Calculations on the junction between AlₓGa₁₋ₓP (x = 0.6875) and AlP on AlP(001) with HSE06 with spin–orbit coupling yield an electron barrier from the first layer into the second of -0.173 eV, a hole barrier from the first layer into the second of 0.201 eV, a computed first layer's gap of 2.222 eV and a computed second layer's gap of 2.250 eV.

Calculations on a Fm3̄m HgF₂(100)/Fm3̄m SrS(100) junction with r2SCAN+rVV10 yield a work of separation of 1.40 J/m², a shortest distance across of 2.31 Å and an interface dipole of 2.42 eV.

Calculations on W(110) on Ta3N5(011) (pseudobrookite structure) with r2SCAN+rVV10 yield a spacing of 1.12 Å.

With r2SCAN, we obtain for crystalline Cu on amorphous ZrO₂, interfacial oxygen 2 nm⁻² (remark: a learned potential made the glass) a work function of the parted electrode of 5.913 eV and a unrelaxed work of separation of 2.299 J/m².

With r2SCAN+rVV10 with HSE06 band edges, we obtain for C2/m Ga₄GeO₈(001)/I4̄2d CuInTe₂(110) a valence offset (film less substrate) of -3.24 eV and a conduction offset (film less substrate) of 0.18 eV.

Calculations on a Pm3̄m BaSnO₃(110)/P4₁2₁2 SiO₂(100) junction with r2SCAN+rVV10 yield a shortest distance across of 1.62 Å.

With r2SCAN, we obtain for Pb on ZnSe(001) an interface energy of 0.33 J/m².

Calculations on GaAs0.875Sb0.125/In0.375Ga0.625P on GaAs(001) with HSE06 with spin–orbit coupling yield an electron barrier from the first layer into the second of 0.260 eV, a hole barrier from the first layer into the second of 0.635 eV, a computed first layer's gap of 1.057 eV and a computed second layer's gap of 1.951 eV.

Calculations on amorphous Hf0.6Sc0.4O1.1N0.47 on GaN with r2SCAN (remark: a learned potential made the glass) yield an insulator density of 7.562 g/cm³ and an insulator's optical permittivity of 5.111.

Calculations on the junction between Si₁₋ₓGeₓ (x = 0.53125) and Si₁₋ₓSnₓ (x = 0.125) on Si₀.₂₁₈₇₅Ge₀.₇₈₁₂₅(001) with HSE06 with spin–orbit coupling yield an electron barrier from the first layer into the second of -0.178 eV, a hole barrier from the first layer into the second of 0.113 eV, a computed first layer's gap of 0.820 eV and a computed second layer's gap of 0.754 eV.

Calculations on a Pmc2₁ AlInN₂(010) [wurtzite (10-10)]/C2/c Ta₂O₅(100) junction with r2SCAN+rVV10 yield a work of separation of 1.35 J/m², a shortest distance across of 2.11 Å and an interface dipole of -1.16 eV.

With r2SCAN+rVV10 with HSE06 band edges, we obtain for P6/mmm TaB₂(101̄2) deposited on F4̄3m CdTe(110) (remark: this method failed a lab check: a barrier's change between two metals on one substrate) an electron barrier of 0.07 eV and a hole barrier of 1.22 eV.

Calculations on Pt(111) on TaN-ended Ta₂N(1̄21̄1) with r2SCAN+rVV10 (remark: this method failed its lab check) yield a work of separation of 5.01 J/m², a work of adhesion (at most twice the metal's surface energy) of 4.20 J/m² and a contact angle of 0 degrees.

Calculations on P4/nmm WO3(001) on I-4 ZnGa2S4(100) with r2SCAN+rVV10 yield a work of separation of 0.16 J/m², a shortest distance across of 2.96 Å and an interface dipole of 0.27 eV.

With r2SCAN+rVV10, we obtain for a P4₂/mnm V₈N(100)/R3̄ Zn₂SiO₄(112̄0) junction (remark: this method failed a lab check: work of separation) a work of separation of 3.04 J/m².

With r2SCAN+rVV10 with HSE06 band edges, we obtain for I4/mmm OsAl₂(101)/I4₁/amd HfSiO₄(101) a valence offset (film less substrate) of 4.46 eV and a conduction offset (film less substrate) of -1.79 eV.